DFT results

CsRbTlInTe2 (space group Pm)
functional: DFT (r2SCAN)
calculated energy band gap: 1.34 eV